Calculated properties

Calculations on CuInLa2S5 [Cmc21] with r2SCAN shifted to the HSE06 gap yield a refractive index at long wavelengths of 2.87, an electronic permittivity of 8.21, a refractive index at 589 nm of 3.23, a birefringence at long wavelengths of 0.156, a birefringence at 589 nm of 0.397 and an onset of direct absorption at 1 per μm of 1.55 eV. Calculations on BaS (barium sulfide) [P63/mmc] with r2SCAN+rVV10 shifted to the HSE06 gap yield a refractive index at long wavelengths of 2.13, an electronic permittivity of 4.56, a refractive index at 589 nm of 2.23, a birefringence at long wavelengths of 0.074, a birefringence at 589 nm of 0.115 and a Abbe number of 14. When BaS (Fm-3m) is measured, the refractive index is 2.075 (extrapolated to infinite wavelength). When BaS (rock-salt, Fm-3m) is measured, the electronic permittivity is 4.64.